First-principles data

G0W0 from r2SCAN + r2SCAN relaxation energies run on rhombohedral yttrium oxyfluoride, O-site Se (remark: an unsure finite-size correction; the host's gap may be too narrow; not converged with the cell's size; not checked against measurements) finished: (+6/+4) CTL above the VBM = 1.73 eV
r2SCAN on HSE06 geometries run on rutile titanium dioxide, O-site F neighboring Ti-site Al, charge +1, spin 1/2, about C1 symmetry, nucleus: O with 3 Ti at 1.93 to 1.98 Å, 2.74 Å from the atom with the most spin, mean of 2 alike (remark: in a test radical the isotropic part was over 25% off the all-electron value) finished: ¹⁷O A_iso = -4.17 MHz, anisotropic ¹⁷O hyperfine coupling constant b (A∥ = a + 2b) = -4.32 MHz
G0W0@ωB97X-D3(BJ)//ωB97X-D3(BJ) run on gaseous PtCl(CO), name: carbonylchloroplatinum (remark: not checked against measurements) finished: binding energy of occupied level 1, counted from the highest, with levels of like energy grouped = 10.2 eV, binding energy of occupied level 2, counted from the highest, with levels of like energy grouped = 10.5 eV, binding energy of occupied level 3, counted from the highest, with levels of like energy grouped = 10.8 eV, binding energy of occupied level 4, counted from the highest, with levels of like energy grouped = 11.3 eV, binding energy of occupied level 5, counted from the highest, with levels of like energy grouped = 12.3 eV, binding energy of occupied level 6, counted from the highest, with levels of like energy grouped = 12.6 eV
HSE06 on r2SCAN geometries run on amorphous-phase Ga2O3, O atom (bonded to 3 Ga; 3.35 Å from the defect) at interstitial H (charge -1; as a hydroxyl; nearest metals Ga at 2.4 Å, Ga at 2.5 Å, Ga at 2.7 Å, Ga at 3.3 Å and Ga at 3.3 Å) (remark: such values missed their lab check; a learned potential made the glass; metals trap two of the electrons; includes a lasting rearrangement of the glass; the sign means little, as η is near 1) finished: electric quadrupole coupling constant C_Q of the O-17 nucleus = -4.15 MHz